At the MACE-MPA-0+D3(BJ) (machine-learned potential) level, ordered Sn0.5Si0.5O2 (space group P-421m, no. 113) shows a ΔH_f of -2.31 eV/atom.
According to LAK, Al2PtCo (space group P21, no. 4) (remark: doubtful: it includes the strain energy of another functional's geometry) has a ΔH_f of -0.72 eV/atom.
According to rev-vdW-DF2, ordered SnPbS0.5Se1.5 (space group Pm, no. 6) ((4+4) SL) has a ΔH_f of -0.54 eV/atom.
At the PBE+D3(BJ) level, SbSI (space group Pnma) shows a ΔH_f of -0.54 eV/atom. Measurements on SbSI (phase not stated) find a formation enthalpy of -25.4 kcal/mol, or -0.367 eV/atom (vapour pressure measurement).
According to PBE+D3(BJ), a free-standing 2D crystal of HfSTe has a ΔH_f of -0.99 eV/atom.
At the PET-OMAD-S (machine-learned potential) level, AgAlSeS (space group I212121) (1 + 1 superlattice) shows a ΔH_f of -0.66 eV/atom.
At the PET-OMat-S (machine-learned potential) level, C15 Ni2Hf shows a ΔH_f of -0.48 eV/atom.
According to MACE-MPA-0 (machine-learned potential), ordered W0.5Mo0.5PSb0.5As0.5 (space group Pm, no. 6) ((2+2) SL) has a ΔH_f of -0.13 eV/atom.